## PtNiGeSi [Pm], +2% biaxial strain in the (010) plane
RPBE results
average DOS within approximately ±0.2 eV of the Fermi level: 0.382 states/eV per atom

## FePtPdNi [#47], at 8 GPa
GGA-PBE results
average DOS within approximately ±0.2 eV of the Fermi level: 0.862 states/eV per atom
average Fermi velocity: 3.030 10⁵ m/s
DOS spin polarization near EF: -58.43 %
maximum site-projected spin moment: 3.135 Bohr magnetons

## TaVN2 [#187]
GGA-PBEsol results
remark: doubtful
average DOS within approximately ±0.2 eV of the Fermi level: 0.092 states/eV per atom

## VHfSSe3 [#156]
r2SCAN+rVV10 results
average DOS within approximately ±0.2 eV of the Fermi level: 0.294 states/eV per atom
DOS spin polarization near EF: 77.63 %
maximum site-projected spin moment: 1.384 Bohr magnetons

## Sn2PbSi [#160], on the lattice of Sn2GeSi
GGA-PBE results
average DOS within approximately ±0.2 eV of the Fermi level: 0.085 states/eV per atom

## GeScInTe4 [I-4m2]
GGA-PBEsol results
average DOS within approximately ±0.2 eV of the Fermi level: 0.372 states/eV per atom

## SmPtGa3 [I-4m2]
r2SCAN meta-GGA results
average DOS within approximately ±0.2 eV of the Fermi level: 0.963 states/eV per atom
DOS spin polarization near EF: 55.33 %
maximum site-projected spin moment: 5.324 Bohr magnetons

## RuNi [#166], +1.6% biaxial strain in the (0001) plane, other dimensions held
GGA-PBE results
average DOS within approximately ±0.2 eV of the Fermi level: 1.467 states/eV per atom
average Fermi velocity: 3.466 10⁵ m/s
strain energy: 11.41 meV per atom
half-trace of the in-plane stress tensor (compression negative): 9.169 GPa

## rock-salt indium arsenide
DFT-LDA results
average DOS within approximately ±0.2 eV of the Fermi level: 0.549 states/eV per atom
average Fermi velocity: 8.723 10⁵ m/s
Voigt–Reuss–Hill shear modulus: 33.46 GPa
VRH Young's modulus: 87.58 GPa
elastic tensor component C11: 167.5 GPa
elastic tensor component C12: 30.73 GPa
experiment: InAs (F-43m): shear modulus = 30.5 GPa (isotropic average), Young's modulus = 76 GPa (polycrystal)

## bcc molybdenum, +2.4% uniaxial strain along [111]
GGA-PBEsol results
average DOS within approximately ±0.2 eV of the Fermi level: 0.622 states/eV per atom
average Fermi velocity: 8.022 10⁵ m/s
strain energy: 7.397 meV per atom
axial stress under uniaxial loading (tensile positive): 5.944 GPa

## Fe2Co2PtAu3 [P4mm], on the lattice of Fe2Co2PtNi3
GGA-PBE results
average DOS within approximately ±0.2 eV of the Fermi level: 0.671 states/eV per atom
DOS spin polarization near EF: -54.41 %
maximum site-projected spin moment: 2.678 Bohr magnetons

## CoCuAl [#74]
GGA-PBE results
average DOS within approximately ±0.2 eV of the Fermi level: 0.553 states/eV per atom
DOS spin polarization near EF: -22.09 %
maximum site-projected spin moment: 0.972 Bohr magnetons

## EuSrSe2 [#123]
r2SCAN meta-GGA results
average DOS within approximately ±0.2 eV of the Fermi level: 0.197 states/eV per atom
average Fermi velocity: 1.326 10⁵ m/s
DOS spin polarization near EF: 93.96 %
maximum site-projected spin moment: 6.865 Bohr magnetons

## BaSrPb2O6 [#123]
r2SCAN+rVV10 results
average DOS within approximately ±0.2 eV of the Fermi level: 0.173 states/eV per atom

## TiMoRuAu [#216], at 2 GPa
SCAN results
average DOS within approximately ±0.2 eV of the Fermi level: 1.267 states/eV per atom
average Fermi velocity: 2.023 10⁵ m/s

## Ti4Si3Ge [P2/m]
DFT-LDA results
average DOS within approximately ±0.2 eV of the Fermi level: 0.537 states/eV per atom

## Co2Ag2AlAs [#156]
optB86b-vdW results
average DOS within approximately ±0.2 eV of the Fermi level: 0.742 states/eV per atom

## AgCuAl [#107], at 16 GPa
DFT-LDA results
average DOS within approximately ±0.2 eV of the Fermi level: 0.207 states/eV per atom
average Fermi velocity: 11.04 10⁵ m/s

## HfMoCN [#156], +3% biaxial strain in the (0001) plane
GGA-PBEsol results
average DOS within approximately ±0.2 eV of the Fermi level: 0.490 states/eV per atom
average Fermi velocity: 3.836 10⁵ m/s
strain energy: 35.44 meV per atom
half-trace of the in-plane stress tensor (compression negative): 16.36 GPa

## TiCuSn [#186]
GGA-PBE results
remark: doubtful
average DOS within approximately ±0.2 eV of the Fermi level: 0.593 states/eV per atom

## LiIn [Pm-3m], on the lattice of LiPb
r2SCAN meta-GGA results
average DOS within approximately ±0.2 eV of the Fermi level: 0.335 states/eV per atom
average Fermi velocity: 12.30 10⁵ m/s
Voigt–Reuss–Hill shear modulus: 10.16 GPa
VRH Young's modulus: 25.70 GPa
elastic tensor component C11: 20.05 GPa
elastic tensor component C12: 17.21 GPa

## ZrC (zirconium carbide) [#186]
r2SCAN meta-GGA results
remark: doubtful
average DOS within approximately ±0.2 eV of the Fermi level: 0.052 states/eV per atom

## BiInO2Se [#107]
GGA-PBE results
average DOS within approximately ±0.2 eV of the Fermi level: 0.150 states/eV per atom

## CaNiGeH [#129], -0.5% biaxial strain in the (100) plane
r2SCAN meta-GGA results
average DOS within approximately ±0.2 eV of the Fermi level: 0.336 states/eV per atom

## CoP (cobalt monophosphide) [#225]
DFT-LDA results
average DOS within approximately ±0.2 eV of the Fermi level: 0.895 states/eV per atom
average Fermi velocity: 4.485 10⁵ m/s
total energy with respect to the Pnma structure: 593.9 meV per atom

## B2 YZn [#221], +2% biaxial strain in the (111) plane
GGA-PBE results
average DOS within approximately ±0.2 eV of the Fermi level: 1.127 states/eV per atom
average Fermi velocity: 3.075 10⁵ m/s
strain energy: 7.123 meV per atom
half-trace of the in-plane stress tensor (compression negative): 2.460 GPa

## FePtNi6 [#123]
optB88-vdW results
average DOS within approximately ±0.2 eV of the Fermi level: 1.288 states/eV per atom
DOS spin polarization near EF: -64.18 %
maximum site-projected spin moment: 2.824 Bohr magnetons

## Zn3TlPAs2 [#187], +0.5% biaxial strain in the (0001) plane
r2SCAN meta-GGA results
average DOS within approximately ±0.2 eV of the Fermi level: 0.478 states/eV per atom
strain energy: 0.462 meV per atom
half-trace of the in-plane stress tensor (compression negative): 0.544 GPa

## Fe2Co3Au3 [#47], at 16 GPa
GGA-PBEsol results
average DOS within approximately ±0.2 eV of the Fermi level: 0.790 states/eV per atom
DOS spin polarization near EF: -61.83 %
maximum site-projected spin moment: 2.835 Bohr magnetons

## A15 V3Si [Pm-3n], +0.5% biaxial strain in the (111) plane
GGA-PBEsol results
average DOS within approximately ±0.2 eV of the Fermi level: 1.510 states/eV per atom
strain energy: 0.527 meV per atom
half-trace of the in-plane stress tensor (compression negative): 1.376 GPa

## NiFe [Pm-3m], on the lattice of NiZn
GGA-PBEsol results
average DOS within approximately ±0.2 eV of the Fermi level: 1.622 states/eV per atom
average Fermi velocity: 2.629 10⁵ m/s
DOS spin polarization near EF: -78.86 %
maximum site-projected spin moment: 2.761 Bohr magnetons
experiment: unstrained Fe0.5Ni0.5 (alloy, Fm-3m): ordered moment = 2.54 μB (single crystal, for Fe, 300 K, disordered, neutron scattering)

## Zr2SSe2Te, sheet
GGA-PBE results
remark: doubtful
average DOS within approximately ±0.2 eV of the Fermi level: 0.100 states/eV per atom